First-principles data

BiSbO2S (Pnma, orthorhombic); r2SCAN+D4; volume 20.1 Å³/atom
BaMg27B48 (P-62m); r2SCAN; density 2.57 g/cm³; energy above competing phases 39 meV/atom; cohesive energy 4.70 eV/atom; states at Fermi level 0.27 per eV per atom
Ca3CdZnAs2S2 (R3m, rhombohedral); r2SCAN+rVV10; density 4.17 g/cm³; energy above competing phases 39 meV/atom; cohesive energy 3.93 eV/atom
Rb2GeCl4 (Pnma), (010) surface; r2SCAN+rVV10; surface energy 0.22 J/m2
Nd2SiO5 (C2/c, monoclinic); r2SCAN; density 5.63 g/cm³; energy above competing phases 19 meV/atom
GaAl3N4 (P63mc, hexagonal); r2SCAN; volume 10.7 Å³/atom
Ni4Ga2AlSi4P (P-42m, tetragonal); revTPSS; density 5.60 g/cm³; states at Fermi level 0.25 per eV per atom
HgZr4N3 (P63/mmc, hexagonal); r2SCAN; formation energy -1.53 eV/atom
Cs2Lu2Ti3O10 (C2/c, monoclinic); r2SCAN+U+rVV10; bulk modulus 77 GPa
LaAlGeTe (P-3m1); r2SCAN+rVV10; volume 29.1 Å³/atom
ZnGa2AlGeN5 (P1); r2SCANh; formation energy -0.70 eV/atom
SnS2 (P-3, trigonal); r2SCAN+rVV10; volume 23.9 Å³/atom
Lu20Pa3HfZrAl15C32 (Cm); r2SCAN; energy above competing phases 34 meV/atom; cohesive energy 6.32 eV/atom; states at Fermi level 0.05 per eV per atom
(001)-oriented Sc2NiAl4Ge2 surface (I4/mmm, tetragonal), non-spin-polarized; r2SCAN; surface energy 1.13 J/m2
Ca2YHf3Sb6 (C2/m, monoclinic); r2SCAN; volume 27.5 Å³/atom
Y2HfTe4S (Pnma, orthorhombic); r2SCAN+rVV10; magnetic moment 0.00 μB/atom
LiAlSnTa2WO12 (P-421m); r2SCAN; magnetic moment 0.00 μB/atom
LiAuSc6I12 (R-3, rhombohedral); r2SCAN+rVV10; formation energy -1.32 eV/atom
Fe2Pd5 (C2/c), (221) surface; r2SCAN; surface energy 1.70 J/m2
Na4CaMgPd4 (Cmmm, orthorhombic); r2SCAN; magnetic moment 0.00 μB/atom
Mg38GeO40 (I4/m); HSE06; formation energy -2.75 eV/atom
SrLuScGa2OS6 (P312, trigonal); r2SCAN+rVV10; magnetic moment 0.00 μB/atom
(102)-oriented ScNi surface (Pnma, orthorhombic), non-spin-polarized; r2SCAN; surface energy 1.55 J/m2
MoSi6PSe8S8 (P1, triclinic); r2SCAN+rVV10; magnetic moment 0.12 μB/atom